Computed values

GGA-PBEsol predicts that ordered Mg0.5Zn0.5Hf0.5Ti0.5N2 in P2/m (under biaxial strain of +2.4% in the (001) plane) has a volume of 10.7 Å³ per atom.